DFT results

Q: What does rev-vdW-DF2 give for a parallel bilayer of CdI2-type ZnCl2 on GaS in AbbA CaB stacking (sites lettered from the bottom, anions in capitals, strained to a common lattice) (remark: not checked against measurements)?
A: The energy relative to AbbA BcA stacking is 0.51 meV per unit cell, the interlayer spacing between the facing atomic planes is 3.122 Å, the electrostatic potential step (vacuum above minus below) is 85.3 mV, the interlayer shear mode of rigid layers is 16.2 cm-1 and the interlayer breathing mode of rigid layers is 32.6 cm-1.